Computed values

Q: What does HSE give for a Ga substitutional on Al adjacent to an O self-interstitial (Ga_Al–O_i) in α-aluminum(III) oxide in R-3c, No. 167 (most favourable atomic arrangement for each defect charge) (remark: not checked against measurements)?
A: The ΔE_f (q = 0) at a hydrostatic volume change ΔV/V_0 = -1.5% is 261 meV, the ΔE_f (q = 0) at a hydrostatic volume change ΔV/V_0 = +1.5% is -253 meV, the formation energy at -2% (001) biaxial strain relative to the unstrained crystal, q = 0 is 610 meV, the formation energy at +2% (001) biaxial strain relative to the unstrained crystal, q = 0 is -631 meV, the strain-induced shift in formation energy for the lowest-energy defect orientation, uniaxial stress along [100], -1% strain, q = 0 is 73 meV and the strain-induced shift in formation energy for the lowest-energy defect orientation, uniaxial stress along [100], +1% strain, q = 0 is -147 meV.

Q: What does HSE give for a Ga substitutional on Hf adjacent to a W substitutional on Hf (Ga_Hf–W_Hf) in hafnium zirconate in Pc, No. 7 (ordered alloy, lowest-energy configuration for each charge state) (remark: the supercell may bias an open shell's anisotropy; not checked against measurements)?
A: The shift of the defect formation energy on -1.5% hydrostatic volume change, q = -1, Fermi level pinned at the valence band maximum is -70 meV, the shift of the defect formation energy on +1.5% hydrostatic volume change, q = -1, Fermi level pinned at the valence band maximum is 59 meV, the ΔE_form (-2% biaxial strain, (001) plane, q = -1, E_F at VBM) is -185 meV, the ΔE_form (+2% biaxial strain, (001) plane, q = -1, E_F at VBM) is 24 meV, the formation energy relative to the unstrained crystal at -1% strain under [100] uniaxial stress, charge -1, Fermi energy at the valence band edge is -27 meV and the formation energy relative to the unstrained crystal at +1% strain under [100] uniaxial stress, charge -1, Fermi energy at the valence band edge is 8 meV.

Task: estimate the HSE result for an As substitutional on Si adjacent to a C substitutional on O (As_Si–C_O) in quartz (silicon(IV) oxide) in P3_221, No. 154 (most favourable atomic arrangement for each defect charge) (remark: not checked against measurements).
Answer: shift of the defect formation energy on -1.5% hydrostatic volume change, q = -1, Fermi level pinned at the valence band maximum 100 meV, shift of the defect formation energy on +1.5% hydrostatic volume change, q = -1, Fermi level pinned at the valence band maximum -95 meV, ΔE_form (-2% biaxial strain, (001) plane, q = -1, E_F at VBM) 389 meV, ΔE_form (+2% biaxial strain, (001) plane, q = -1, E_F at VBM) -354 meV, strain-induced shift in formation energy for the lowest-energy defect orientation, uniaxial stress along [100], -1% strain, q = -1, E_F = E_VBM 21 meV and strain-induced shift in formation energy for the lowest-energy defect orientation, uniaxial stress along [100], +1% strain, q = -1, E_F = E_VBM -138 meV

Task: estimate the HSE result for La on Hf's site next to La on Hf's site in HfO2 in Pca21 (in its lowest form at each charge) (remark: the pair may not be bound; not checked against measurements).
Answer: shift of the defect formation energy on -1.5% hydrostatic volume change, q = -2, Fermi level pinned at the valence band maximum 630 meV, shift of the defect formation energy on +1.5% hydrostatic volume change, q = -2, Fermi level pinned at the valence band maximum -600 meV, ΔE_form (-2% biaxial strain, (001) plane, q = -2, E_F at VBM) 1001 meV, ΔE_form (+2% biaxial strain, (001) plane, q = -2, E_F at VBM) -1009 meV, formation energy relative to the unstrained crystal at -1% strain under [100] uniaxial stress, charge -2, Fermi energy at the valence band edge 124 meV and formation energy relative to the unstrained crystal at +1% strain under [100] uniaxial stress, charge -2, Fermi energy at the valence band edge -119 meV

Q: What does HSE give for a F substitutional on O adjacent to a Ti substitutional on Hf (F_O–Ti_Hf) in zircon-type hafnium(IV) silicate (most favourable atomic arrangement for each defect charge) (remark: the supercell may bias an open shell's anisotropy; not checked against measurements)?
A: The ΔE_f (q = 0) at a hydrostatic volume change ΔV/V_0 = -1.5% is -21 meV, the ΔE_f (q = 0) at a hydrostatic volume change ΔV/V_0 = +1.5% is 9 meV, the formation energy at -2% (001) biaxial strain relative to the unstrained crystal, q = 0 is -94 meV, the formation energy at +2% (001) biaxial strain relative to the unstrained crystal, q = 0 is 8 meV, the strain-induced shift in formation energy for the lowest-energy defect orientation, uniaxial stress along [100], -1% strain, q = 0 is -56 meV and the strain-induced shift in formation energy for the lowest-energy defect orientation, uniaxial stress along [100], +1% strain, q = 0 is -32 meV.

Q: What does HSE give for Ga on In's site next to a vacancy of O in bixbyite In2O3 in Ia-3 (in its lowest form at each charge) (remark: not checked against measurements)?
A: The shift of the defect formation energy on -1.5% hydrostatic volume change, q = +2, Fermi level pinned at the valence band maximum is -81 meV, the shift of the defect formation energy on +1.5% hydrostatic volume change, q = +2, Fermi level pinned at the valence band maximum is 70 meV, the change in defect formation energy at -2% biaxial strain in the (001) plane, most favorable orientation, charge state +2, Fermi level at the VBM is -78 meV, the change in defect formation energy at +2% biaxial strain in the (001) plane, most favorable orientation, charge state +2, Fermi level at the VBM is 127 meV, the strain-induced shift in formation energy for the lowest-energy defect orientation, uniaxial stress along [110], -1% strain, q = +2, E_F = E_VBM is -38 meV and the strain-induced shift in formation energy for the lowest-energy defect orientation, uniaxial stress along [110], +1% strain, q = +2, E_F = E_VBM is -5 meV.

Q: What does HSE give for a Ge substitutional on Al adjacent to a Ti substitutional on Al (Ge_Al–Ti_Al) in wurtzite aluminium nitride in P6_3mc, No. 186 (most favourable atomic arrangement for each defect charge) (remark: not checked against measurements)?
A: The shift of the defect formation energy on -1.5% hydrostatic volume change, q = +1, Fermi level pinned at the valence band maximum is 106 meV, the shift of the defect formation energy on +1.5% hydrostatic volume change, q = +1, Fermi level pinned at the valence band maximum is -102 meV, the ΔE_form (-2% biaxial strain, (001) plane, q = +1, E_F at VBM) is 97 meV, the ΔE_form (+2% biaxial strain, (001) plane, q = +1, E_F at VBM) is -95 meV, the strain-induced shift in formation energy for the lowest-energy defect orientation, uniaxial stress along [100], -1% strain, q = +1, E_F = E_VBM is 5 meV and the strain-induced shift in formation energy for the lowest-energy defect orientation, uniaxial stress along [100], +1% strain, q = +1, E_F = E_VBM is -27 meV.

Q: What does HSE give for a Re atom occupying a Sn lattice site in rutile SnO2 in P4_2/mnm (energetically preferred configuration in each charge state) (remark: the supercell may bias an open shell's anisotropy; not checked against measurements)?
A: The ΔE_f (q = 0) at a hydrostatic volume change ΔV/V_0 = -1.5% is -39 meV, the ΔE_f (q = 0) at a hydrostatic volume change ΔV/V_0 = +1.5% is 39 meV, the formation energy at -2% (001) biaxial strain relative to the unstrained crystal, q = 0 is -80 meV, the formation energy at +2% (001) biaxial strain relative to the unstrained crystal, q = 0 is 85 meV, the change in defect formation energy at -1% strain under uniaxial stress along [100], charge state 0 is -9 meV and the change in defect formation energy at +1% strain under uniaxial stress along [100], charge state 0 is 8 meV.

Task: estimate the HSE result for an Al substitutional on Y adjacent to a N substitutional on O (Al_Y–N_O) in cubic yttrium sesquioxide in Ia-3, No. 206 (most favourable atomic arrangement for each defect charge) (remark: not checked against measurements).
Answer: shift of the defect formation energy on -1.5% hydrostatic volume change, q = -1, Fermi level pinned at the valence band maximum -140 meV, shift of the defect formation energy on +1.5% hydrostatic volume change, q = -1, Fermi level pinned at the valence band maximum 131 meV, change in defect formation energy at -2% biaxial strain in the (001) plane, most favorable orientation, charge state -1, Fermi level at the VBM -275 meV, change in defect formation energy at +2% biaxial strain in the (001) plane, most favorable orientation, charge state -1, Fermi level at the VBM 35 meV, strain-induced shift in formation energy for the lowest-energy defect orientation, uniaxial stress along [110], -1% strain, q = -1, E_F = E_VBM -56 meV and strain-induced shift in formation energy for the lowest-energy defect orientation, uniaxial stress along [110], +1% strain, q = -1, E_F = E_VBM -8 meV

Q: What does HSE give for Cu on Zn's site next to S on O's site in wurtzite ZnO in P63mc (in its lowest form at each charge) (remark: not checked against measurements)?
A: The ΔE_f (q = 0) at a hydrostatic volume change ΔV/V_0 = -1.5% is 158 meV, the ΔE_f (q = 0) at a hydrostatic volume change ΔV/V_0 = +1.5% is -154 meV, the formation energy at -2% (001) biaxial strain relative to the unstrained crystal, q = 0 is 241 meV, the formation energy at +2% (001) biaxial strain relative to the unstrained crystal, q = 0 is -263 meV, the strain-induced shift in formation energy for the lowest-energy defect orientation, uniaxial stress along [100], -1% strain, q = 0 is 24 meV and the strain-induced shift in formation energy for the lowest-energy defect orientation, uniaxial stress along [100], +1% strain, q = 0 is -58 meV.

Q: What does HSE give for Al on Si's site next to B on C's site in 4H-SiC in P63mc (in its lowest form at each charge) (remark: not checked against measurements)?
A: The ΔE_f (q = 0) at a hydrostatic volume change ΔV/V_0 = -1.5% is 179 meV, the ΔE_f (q = 0) at a hydrostatic volume change ΔV/V_0 = +1.5% is -179 meV, the formation energy at -2% (001) biaxial strain relative to the unstrained crystal, q = 0 is 284 meV, the formation energy at +2% (001) biaxial strain relative to the unstrained crystal, q = 0 is -377 meV, the strain-induced shift in formation energy for the lowest-energy defect orientation, uniaxial stress along [100], -1% strain, q = 0 is 8 meV and the strain-induced shift in formation energy for the lowest-energy defect orientation, uniaxial stress along [100], +1% strain, q = 0 is -139 meV.

Task: estimate the HSE result for a Si substitutional on Ga adjacent to a vacant Ga site (Si_Ga–Va_Ga) in wurtzite gallium mononitride (most favourable atomic arrangement for each defect charge) (remark: not checked against measurements).
Answer: shift of the defect formation energy on -1.5% hydrostatic volume change, q = -1, Fermi level pinned at the valence band maximum -58 meV, shift of the defect formation energy on +1.5% hydrostatic volume change, q = -1, Fermi level pinned at the valence band maximum 40 meV, ΔE_form (-2% biaxial strain, (001) plane, q = -1, E_F at VBM) -208 meV, ΔE_form (+2% biaxial strain, (001) plane, q = -1, E_F at VBM) -87 meV, strain-induced shift in formation energy for the lowest-energy defect orientation, uniaxial stress along [100], -1% strain, q = -1, E_F = E_VBM -93 meV and strain-induced shift in formation energy for the lowest-energy defect orientation, uniaxial stress along [100], +1% strain, q = -1, E_F = E_VBM -46 meV

Q: What does HSE give for Si on Ga's site next to Si on Ga's site in zinc-blende GaP in F-43m (in its lowest form at each charge) (remark: not checked against measurements)?
A: The shift of the defect formation energy on -1.5% hydrostatic volume change, q = +1, Fermi level pinned at the valence band maximum is -56 meV, the shift of the defect formation energy on +1.5% hydrostatic volume change, q = +1, Fermi level pinned at the valence band maximum is 53 meV, the change in defect formation energy at -2% biaxial strain in the (001) plane, most favorable orientation, charge state +1, Fermi level at the VBM is -98 meV, the change in defect formation energy at +2% biaxial strain in the (001) plane, most favorable orientation, charge state +1, Fermi level at the VBM is 54 meV, the strain-induced shift in formation energy for the lowest-energy defect orientation, uniaxial stress along [110], -1% strain, q = +1, E_F = E_VBM is 16 meV and the strain-induced shift in formation energy for the lowest-energy defect orientation, uniaxial stress along [110], +1% strain, q = +1, E_F = E_VBM is -52 meV.

Task: estimate the HSE result for a Pt substitutional on Ga (Pt_Ga) in CuAu-I ordered InGaAs2 in P-4m2, No. 115 (ordered alloy, lowest-energy configuration for each charge state) (remark: the spin is unsure; not checked against measurements).
Answer: shift of the defect formation energy on -1.5% hydrostatic volume change, q = +1, Fermi level pinned at the valence band maximum -14 meV, shift of the defect formation energy on +1.5% hydrostatic volume change, q = +1, Fermi level pinned at the valence band maximum 12 meV, ΔE_form (-2% biaxial strain, (001) plane, q = +1, E_F at VBM) 183 meV, ΔE_form (+2% biaxial strain, (001) plane, q = +1, E_F at VBM) -139 meV, ΔE_form (-1% strain, uniaxial stress ∥ [100] of tetragonal cell, q = +1, E_F at VBM, most stable orientation) 17 meV and ΔE_form (+1% strain, uniaxial stress ∥ [100] of tetragonal cell, q = +1, E_F at VBM, most stable orientation) -67 meV

Q: What does HSE give for Cl on O's site next to La on Zr's site in monoclinic ZrO2 in P21/c (in its lowest form at each charge) (remark: the supercell may bias an open shell's anisotropy; unreliable, as a carrier is only weakly bound; not checked against measurements)?
A: The shift of the defect formation energy on -1.5% hydrostatic volume change, q = -1, Fermi level pinned at the valence band maximum is 330 meV, the shift of the defect formation energy on +1.5% hydrostatic volume change, q = -1, Fermi level pinned at the valence band maximum is -354 meV, the ΔE_form (-2% biaxial strain, (001) plane, q = -1, E_F at VBM) is 1092 meV, the ΔE_form (+2% biaxial strain, (001) plane, q = -1, E_F at VBM) is -943 meV, the formation energy relative to the unstrained crystal at -1% strain under [100] uniaxial stress, charge -1, Fermi energy at the valence band edge is 110 meV and the formation energy relative to the unstrained crystal at +1% strain under [100] uniaxial stress, charge -1, Fermi energy at the valence band edge is -123 meV.

Q: What does HSE give for Al on Si's site next to Al on Si's site in Si2N2O in Cmc21 (in its lowest form at each charge) (remark: the supercell may bias an open shell's anisotropy; not checked against measurements)?
A: The ΔE_f (q = 0) at a hydrostatic volume change ΔV/V_0 = -1.5% is 166 meV, the ΔE_f (q = 0) at a hydrostatic volume change ΔV/V_0 = +1.5% is -184 meV, the formation energy at -2% (001) biaxial strain relative to the unstrained crystal, q = 0 is 277 meV, the formation energy at +2% (001) biaxial strain relative to the unstrained crystal, q = 0 is -429 meV, the change in defect formation energy at -1% strain under uniaxial stress along [100], charge state 0 is 90 meV and the change in defect formation energy at +1% strain under uniaxial stress along [100], charge state 0 is -106 meV.